DFT results

Crystal & Symmetry & Method & Remark & Enthalpy of formation [eV atom⁻¹] \\
\hline
Y3AlHf2N4 & Cm & PET-OMAD-S (machine-learned potential) & doubtful: it includes the strain energy of another functional's geometry & -1.4 \\
ZrPtAl & P63/mmc & LDA & doubtful: it includes the strain energy of another functional's geometry & -1.0 \\
ordered InP0.8Sb0.2 & Imm2 & SG4 & - & -0.1 \\
SrLaZr2O6 & I-42m & HSE06 & doubtful: it includes the strain energy of another functional's geometry & -3.3 \\
ordered SrCo3Al1.5Ga0.5 & P-6m2 & r2SCAN & - & -0.1 \\
BaZnMgTe3 & Cmcm & optB88-vdW & doubtful: it includes the strain energy of another functional's geometry & -0.9 \\
ordered Sc0.5Al0.5N & Pmn2_1 & PET-OMAD-S (machine-learned potential) & - & -1.5 \\
Cd2PAt & I-42d & PBEsol & - & -0.3 \\
BaAg5 & P6/mmm & PBEsol & - & -0.2 \\
layered antiperovskite Li7O2Br3 & I4/mmm & LDA & doubtful: it includes the strain energy of another functional's geometry & -2.0 \\
PdGeS4 & P2/m & HSE06 & doubtful: it includes the strain energy of another functional's geometry & -0.3 \\
SnSbSe & Pmn2_1 & PET-MAD-S 1.6 (machine-learned potential) & - & -0.1 \\
SrCu4In & F-43m & r2SCAN & - & -0.1 \\
ScRu3C & Pm-3m & optB86b-vdW & - & -0.3 \\
IrPdSi & F-43m & PET-OMAD-S (machine-learned potential) & - & -0.6 \\
ScCdGaAl & Pmmm & AM05 & - & -0.4 \\
LiZn2GaS4 & I-42m & HSE06 & - & -1.0 \\
ordered Al0.5Ga0.5NbO4 & Cm & PBEsol & - & -2.6 \\
NiPdIn4 & P4/mmm & HSE06 & - & -0.4 \\
Rb2YScS4 & P2/m & vdW-DF2 & - & -2.1 \\
ordered K0.5Na0.5GaSi & P4mm & PBEsol & - & 0.0 \\
Lu5ScBi3Te3 & Cm & PET-OMAD-S (machine-learned potential) & - & -0.9 \\
HfZrMoPt & P4mm & WC & doubtful: it includes the strain energy of another functional's geometry & -0.6 \\
PtAg & P-6m2 & RPA@r2SCAN & - & -0.1 \\
Na3GaP2O8 & C2/m & r2SCAN & - & -2.4 \\
Au3AsSe4 & P-43m & r2SCAN & - & 0.2 \\
MgGa2As2O7 & R32 & r2SCAN+D3(BJ)-ATM & doubtful: it includes the strain energy of another functional's geometry & -1.8 \\
WSeCl4 & P-1 & r2SCAN+D3(BJ)-ATM & - & -1.0 \\
Pd6Ag2B & Fm-3m & HSE06 & doubtful: it includes the strain energy of another functional's geometry & -0.3 \\
Au4In7Pd & P-43m & rSCAN & - & -0.2 \\
KRb2BiF6 & R3 & SCAN+rVV10 & - & -2.8 \\
MgZn5S2Se2Te2 & C2 & MACE-MPA-0 (machine-learned potential) & - & -0.7 \\